Relaxed structures from a DFT study of interstitial N at the Σ5 (310)[001] symmetric tilt grain boundary in bcc Mo; one N atom per 0.31 nm² of boundary, pulled along its normal at 0 K with the lateral lattice held, 52-site bicrystal 5.2 Å across at its narrowest with boundaries 13 Å apart

They can include metastable forms, forms that only their symmetry keeps from distorting, and reference structures, such as a clean host or a free molecule. Many lattices were held, and may come from another functional. Learned potentials proposed many of the starting structures, and made any amorphous part.

A periodic cell (52 Mo and 2 N atoms), relaxed in RPBE with the lattice held, which leaves a tensile stress of 8.3 GPa along z:
54
Lattice="6.3545 0 0 -1.5886 5.0237 0 0 0 27.4115" pbc="T T T"
N 3.173 3.057 0.007
Mo 1.455 4.272 0.041
Mo 4.26 1.547 1.171
Mo 1.048 1.465 1.31
Mo -0.332 3.552 2.289
Mo 2.837 3.581 2.253
Mo 2.8 0.531 3.249
Mo 5.969 0.509 3.26
Mo 1.227 2.536 4.301
Mo 4.395 2.514 4.297
Mo -0.377 4.533 5.326
Mo 2.8 4.518 5.317
Mo -0.376 1.509 6.343
Mo 2.802 1.501 6.338
Mo 1.213 3.508 7.375
Mo 4.386 3.519 7.369
Mo 1.211 0.491 8.393
Mo 4.385 0.495 8.383
Mo -0.367 2.489 9.412
Mo 2.804 2.497 9.415
Mo 1.205 4.498 10.47
Mo 4.383 4.49 10.453
Mo 1.242 1.455 11.436
Mo 4.432 1.451 11.434
Mo -0.555 3.561 12.416
Mo 2.652 3.471 12.566
Mo -0.095 0.689 13.655
Mo 3.303 0.745 13.746
N 1.585 1.959 13.712
Mo 0.498 3.469 14.877
Mo 3.711 3.551 15.015
Mo 1.92 1.435 15.959
Mo 5.09 1.464 15.994
Mo -1.211 4.508 16.966
Mo 1.958 4.485 16.956
Mo 0.363 2.503 18.003
Mo 3.531 2.481 18.007
Mo 1.958 0.498 19.022
Mo 5.135 0.483 19.031
Mo 1.957 3.516 20.044
Mo 5.134 3.507 20.048
Mo 0.371 1.498 21.074
Mo 3.545 1.508 21.081
Mo 0.372 4.521 22.088
Mo 3.547 4.526 22.098
Mo 1.953 2.52 23.121
Mo 5.125 2.528 23.117
Mo 0.375 0.526 24.158
Mo 3.552 0.519 24.175
Mo 0.326 3.566 25.139
Mo 3.516 3.562 25.141
Mo 5.314 1.455 26.122
Mo 2.108 1.545 26.272
Mo 4.853 4.327 27.36

A periodic cell (52 Mo and 2 N atoms), relaxed in RPBE with the lattice held, which leaves a tensile stress of 16.9 GPa along z:
54
Lattice="6.3545 0 0 -1.5886 5.0237 0 0 0 28.2099" pbc="T T T"
N 3.177 3.062 0.018
Mo 1.454 4.261 0.039
Mo 4.228 1.561 1.194
Mo 1.013 1.474 1.364
Mo 2.819 3.601 2.327
Mo -0.352 3.57 2.37
Mo 5.955 0.53 3.376
Mo 2.787 0.551 3.35
Mo 1.208 2.549 4.431
Mo 4.376 2.53 4.427
Mo -0.394 4.542 5.485
Mo 2.783 4.529 5.473
Mo -0.393 1.514 6.529
Mo 2.784 1.503 6.521
Mo 1.196 3.504 7.583
Mo 4.37 3.517 7.577
Mo 1.194 0.481 8.628
Mo 4.369 0.488 8.615
Mo -0.386 2.475 9.673
Mo 2.786 2.484 9.674
Mo 4.371 4.469 10.738
Mo 1.194 4.48 10.758
Mo 1.225 1.441 11.747
Mo 4.408 1.427 11.749
Mo -0.59 3.549 12.756
Mo 2.623 3.46 12.945
Mo -0.083 0.675 14.038
Mo 3.312 0.753 14.145
N 1.589 1.952 14.123
Mo 0.536 3.452 15.298
Mo 3.751 3.541 15.469
Mo 1.945 1.413 16.432
Mo 5.117 1.445 16.475
Mo -1.19 4.484 17.481
Mo 1.978 4.464 17.456
Mo 0.389 2.485 18.532
Mo 3.557 2.465 18.536
Mo 1.982 0.485 19.579
Mo 5.159 0.473 19.59
Mo 1.981 3.511 20.627
Mo 5.159 3.5 20.634
Mo 0.396 1.498 21.682
Mo 3.569 1.51 21.688
Mo 0.396 4.526 22.719
Mo 3.572 4.533 22.732
Mo 1.98 2.53 23.779
Mo 5.151 2.54 23.778
Mo 0.394 0.545 24.843
Mo 3.571 0.534 24.863
Mo 0.358 3.587 25.854
Mo 3.541 3.573 25.852
Mo 5.357 1.466 26.86
Mo 2.144 1.554 27.049
Mo 4.848 4.339 28.144

A periodic cell (52 Mo and 2 N atoms), relaxed in RPBE with the lattice held, which leaves a tensile stress of 19.8 GPa along z:
54
Lattice="6.3545 0 0 -1.5886 5.0237 0 0 0 29.0083" pbc="T T T"
Mo 0.566 3.948 0.14
Mo 3.744 4.157 0.33
N 2.225 2.618 0.557
Mo 0.666 1.245 1.3
Mo 3.777 1.202 1.288
Mo -0.967 3.255 2.384
Mo 2.215 3.321 2.57
Mo 2.218 0.253 3.485
Mo 5.409 0.262 3.483
Mo 3.81 2.24 4.545
Mo 0.62 2.255 4.568
Mo -0.963 4.242 5.606
Mo 2.212 4.247 5.64
Mo 2.213 1.215 6.669
Mo 5.392 1.22 6.7
Mo 0.628 3.216 7.748
Mo 3.805 3.213 7.734
Mo 0.625 0.185 8.796
Mo 3.804 0.181 8.785
Mo 2.22 2.183 9.851
Mo 5.39 2.2 9.885
Mo 0.619 4.188 10.925
Mo 3.811 4.189 10.924
Mo 3.785 1.18 11.918
Mo 0.632 1.161 11.997
Mo 2.294 3.034 13.068
Mo -0.766 3.424 13.194
Mo 4.198 1.067 14.646
Mo 1.02 0.862 14.833
N 2.539 2.4 15.061
Mo 0.987 3.816 15.792
Mo 4.098 3.772 15.802
Mo 5.731 1.762 16.888
Mo 2.549 1.697 17.074
Mo -0.644 4.755 17.986
Mo 2.547 4.764 17.988
Mo 0.955 2.778 19.049
Mo 4.145 2.763 19.072
Mo 2.553 0.77 20.144
Mo 5.728 0.775 20.11
Mo -0.627 3.797 21.204
Mo 2.552 3.802 21.173
Mo 0.961 1.805 22.238
Mo 4.137 1.801 22.252
Mo 0.962 4.836 23.289
Mo 4.141 4.832 23.3
Mo -0.624 2.817 24.389
Mo 2.545 2.834 24.355
Mo 0.955 0.828 25.427
Mo 4.147 0.829 25.429
Mo 0.982 3.838 26.423
Mo 4.134 3.857 26.5
Mo 2.472 1.985 27.572
Mo 5.528 1.592 27.701

A periodic cell (52 Mo and 2 N atoms), relaxed in RPBE with the lattice held, which leaves a tensile stress of 24.1 GPa along z:
54
Lattice="6.3545 0 0 -1.5886 5.0237 0 0 0 29.8067" pbc="T T T"
Mo 3.853 4.293 0.34
Mo 0.709 3.953 0.407
N 2.399 2.621 0.581
Mo 0.784 1.227 1.367
Mo 3.917 1.257 1.354
Mo -0.823 3.258 2.516
Mo 2.354 3.332 2.638
Mo 2.357 0.272 3.613
Mo 5.544 0.266 3.606
Mo 3.954 2.248 4.698
Mo 0.771 2.263 4.714
Mo 2.358 4.243 5.787
Mo -0.819 4.25 5.771
Mo 2.361 1.217 6.854
Mo 5.535 1.224 6.869
Mo 0.771 3.21 7.934
Mo 3.948 3.211 7.926
Mo 0.767 0.173 8.997
Mo 3.947 0.169 8.995
Mo 2.37 2.167 10.097
Mo 5.53 2.188 10.114
Mo 0.771 4.169 11.164
Mo 3.947 4.165 11.168
Mo 0.804 1.134 12.238
Mo 3.918 1.162 12.237
Mo 2.344 2.881 13.397
Mo -0.836 3.414 13.404
Mo 0.906 0.722 15.242
Mo 4.051 1.073 15.313
N 2.359 2.403 15.484
Mo 0.843 3.762 16.259
Mo 3.979 3.797 16.272
Mo 5.581 1.765 17.422
Mo 2.404 1.69 17.542
Mo 2.4 4.75 18.519
Mo -0.785 4.757 18.512
Mo 0.803 2.774 19.602
Mo 3.986 2.759 19.619
Mo 2.399 0.779 20.692
Mo 5.576 0.772 20.675
Mo -0.778 3.798 21.775
Mo 2.396 3.806 21.759
Mo 0.808 1.812 22.831
Mo 3.986 1.812 22.839
Mo 3.989 4.849 23.902
Mo 0.809 4.853 23.899
Mo -0.773 2.834 25.019
Mo 2.387 2.855 25.002
Mo 0.808 0.857 26.073
Mo 3.985 0.853 26.069
Mo 0.839 3.861 27.143
Mo 3.952 3.889 27.141
Mo 5.599 1.605 28.311
Mo 2.41 2.14 28.301

A periodic cell (52 Mo and 2 N atoms), relaxed in RPBE with the lattice held, which leaves a tensile stress of 24.2 GPa along z:
54
Lattice="6.3545 0 0 -1.5886 5.0237 0 0 0 30.0062" pbc="T T T"
Mo 3.864 4.283 0.4
Mo 0.727 3.94 0.49
N 2.433 2.593 0.593
Mo 0.797 1.21 1.414
Mo 3.934 1.238 1.403
Mo -0.805 3.24 2.567
Mo 2.371 3.31 2.664
Mo 5.561 0.247 3.652
Mo 2.375 0.255 3.661
Mo 3.971 2.228 4.743
Mo 0.788 2.243 4.76
Mo -0.8 4.231 5.819
Mo 2.377 4.222 5.824
Mo 2.38 1.196 6.905
Mo 5.552 1.203 6.911
Mo 0.788 3.186 7.98
Mo 3.965 3.191 7.973
Mo 3.964 0.146 9.041
Mo 0.785 0.15 9.045
Mo 2.386 2.144 10.153
Mo 5.548 2.161 10.152
Mo 0.785 4.145 11.21
Mo 3.964 4.142 11.213
Mo 0.824 1.133 12.31
Mo 3.936 1.144 12.299
Mo -0.875 3.357 13.328
Mo 2.361 2.829 13.484
Mo 0.895 0.732 15.416
Mo 4.032 1.075 15.504
N 2.326 2.424 15.599
Mo 0.826 3.778 16.415
Mo 3.963 3.804 16.426
Mo 5.565 1.775 17.577
Mo 2.388 1.705 17.672
Mo -0.802 4.767 18.662
Mo 2.383 4.76 18.672
Mo 0.787 2.786 19.754
Mo 3.971 2.772 19.771
Mo 2.382 0.793 20.835
Mo 5.559 0.784 20.83
Mo -0.794 3.811 21.923
Mo 2.378 3.819 21.916
Mo 0.793 1.823 22.984
Mo 3.97 1.828 22.991
Mo 0.795 4.867 24.051
Mo 3.974 4.863 24.056
Mo -0.789 2.852 25.164
Mo 2.372 2.869 25.163
Mo 0.794 0.871 26.224
Mo 3.973 0.867 26.221
Mo 0.823 3.869 27.31
Mo 3.936 3.881 27.317
Mo 5.633 1.65 28.353
Mo 2.4 2.179 28.488
